Computed values

According to phonons alone in r2SCAN, at 300 K, Ba6Pd2Ag (P-31m, #162) has a mean free path of electrons at 300 K in r2SCAN of 9.8 nm. At the phonons alone in r2SCAN, at 300 K level, rock-salt TiC (Fm-3m, #225) shows a mean free path of electrons at 300 K in r2SCAN of 23.2 nm.